First-principles data

HSE06//r2SCAN+rVV10 gives the reaction OH(surface) + HF(g) → F(surface) + H2O(g) on fluorine-modified amorphous HfO₂ in which 5.0 out of 6.7 OH per nm² have been substituted by F (1.20 nm² cell) (remark: not checked against measurements; a rebuilt layer, which a real surface needn't reach; one patch of a glass that a learned potential made) an average reaction energy from zero to this coverage of -0.49 eV and a mean differential reaction energy over the coverage step from 3.3 per nm² to this coverage of -0.31 eV.

RPBE//r2SCAN+rVV10 gives the reaction H(g) → H(surface) on Si(111)(2×2) + 7.8 H/nm², adsorbed on the bare adatom–rest-atom surface (1.53 nm² cell) (remark: r2SCAN+rVV10 missed its lab check on metals; a rebuilt layer, which a real surface needn't reach) an average reaction energy from zero to this coverage of -3.05 eV.